GGA-PBEsol gives copper hopping between interstitial positions in alpha-quartz GeO2 (path: the lowest for long-range travel along one line, charge +2) (remark: a rival form or path lies close; the supercell may bias an open shell's anisotropy; not checked against measurements) a lowest principal value of the elastic dipole difference, saddle point minus orientation-averaged ground state (positive = expansive) of -0.5 eV, an intermediate principal value of the saddle-point elastic dipole tensor relative to the orientation-averaged ground state (positive = expansive) of 1.0 eV and a largest principal value of the saddle-point elastic dipole tensor relative to the orientationally averaged ground-state dipole tensor (positive for lattice expansion) of 1.9 eV.
GGA-PBEsol predicts that V_{Y}-mediated Zn_{Y} diffusion in bixbyite Y2O3 (path: the lowest for long-range travel, charge -4) (remark: the pair may not be bound; a rival form or path lies close; not checked against measurements) has a lowest principal value of the elastic dipole difference, saddle point minus orientation-averaged ground state (positive = expansive) of -13.5 eV, an intermediate principal value of the saddle-point elastic dipole tensor relative to the orientation-averaged ground state (positive = expansive) of -9.3 eV and a largest principal value of the saddle-point elastic dipole tensor relative to the orientationally averaged ground-state dipole tensor (positive for lattice expansion) of 2.5 eV.